otherwise hydrogen-terminated Si(001) 2x1 surface, reaction SiH2Cl2(g) → SiH2Cl* + Cl* (dissociative adsorption) at the two atoms of one dimer (bare Si and bare Si), periodic surface cell, 2.36 nm² by HSE06-D3(BJ)//r2SCAN+rVV10 with a ωB97M-V cluster correction (remark: r2SCAN+rVV10 missed its lab check on barriers) => barrier height referenced to the adsorbed state 0.10 eV, ETS relative to separated reactants -0.43 eV, reverse barrier 2.07 eV, overall activation energy, largest rise from any state to a later one 0.10 eV